Task: estimate the PBE0-D3(BJ) result for the gas-phase reaction Sc(OiPr)3 → ScH(OiPr)2 + Me2CO (remark: not checked against measurements; the saddle lies below the separated products; a lower saddle may have been missed).
Answer: activation enthalpy at 298 K (one step) 125.0 kJ/mol and activation entropy at 298 K and 1 bar (one step) -22 J/(mol K)

Task: estimate the ωB97X-D3(BJ) result for the gas-phase reaction HfCpCl3 + Si(O)(OSiH3)2 → Hf(OSiCl(OSiH3)2)CpCl2 (second reactant: a molecular model of a silanone, which is an Si=O; surface modeled: silica).
Answer: Hf-Cl distance (broken bond, in the product) 4.36 Å, Hf-Cl Mayer bond order (broken bond, in the product) 0.00, Hf-O distance (new bond in the product) 1.95 Å, Hf-O Mayer bond order (new bond in the product) 0.97, Si-Cl distance (new bond in the product) 2.06 Å and Si-Cl Mayer bond order (new bond in the product) 1.09

Q: What does scalar-relativistic Hartree-Fock give for an isolated neutral F–La atom pair (classical trajectories on the repulsive branch of the lowest potential curve found, at the stated c.m. energy) (remark: not checked against measurements)?
A: The momentum-transfer cross section (at 100 eV) is 3.18 Å², the momentum-transfer cross section (at 300 eV) is 2.01 Å² and the momentum-transfer cross section (at 1000 eV) is 1.01 Å².

Task: estimate the PBE0-D3(BJ)//ωB97X-D3(BJ) result for the gas-phase dissociative ionization e⁻ + IrCp(CO)(NCMe) → IrCp(CO) + MeCN⁺ + 2 e⁻ (NCMe: acetonitrile) (remark: not checked against measurements; a ground state's spin is unsure).
Answer: thermochemical threshold energy at 0 K 13.52 eV

Task: estimate the HSE06 + Boltzmann transport with a constant mean free path result for YNiSi3 [#65] (r²SCAN geometry, a < c < b setting) (remark: the same calculation in r2SCAN missed its lab check; a component's sign depends on the scattering that is assumed; so anisotropic that a polycrystal's value can lie far from the mean).
Answer: ordinary weak-field Hall coefficient at 295 K (negative if electron-like) (field along a) -1.02 ×10⁻¹⁰ m³/C, ordinary weak-field Hall coefficient at 295 K (negative if electron-like) (field along b) 4.85 ×10⁻¹⁰ m³/C, ordinary weak-field Hall coefficient at 295 K (negative if electron-like) (field along c) -4.78 ×10⁻¹⁰ m³/C and ordinary weak-field Hall coefficient at 295 K (negative if electron-like) (averaged over directions) -0.319 ×10⁻¹⁰ m³/C

Q: What does r2SCAN-D4//ωB97X-D3(BJ) give for dissociative electron attachment to gas-phase MoO(OH) yielding Mo(OH)⁻ + O (remark: not checked against measurements)?
A: The thermochemical threshold energy at 0 K is 6.19 eV.

Q: What does ωB97M-V/C-PCM//B3LYP-D4 give for the aqueous reaction SiF2(SiH3)2 + H2O → SiF2(OH)(SiH3) + SiH4 (undissociated molecules at 1 mol/L in pure water, no explicit solvent) (remark: checked against only a few measurements)?
A: The Gibbs energy of reaction at 25 °C is -138.4 kJ/mol.

Task: estimate the DD-r2SCAN result for Al on Zn's site next to a vacancy of In in InGaZnO4 [P2/m] (with its cations ordered, in its lowest form at each charge) (remark: not checked against measurements).
Answer: relaxation volume (charge -1, Fermi level at the valence band top) -3.3 Å³ and relaxation volume (charge -1, Fermi level at the conduction band bottom) -6.9 Å³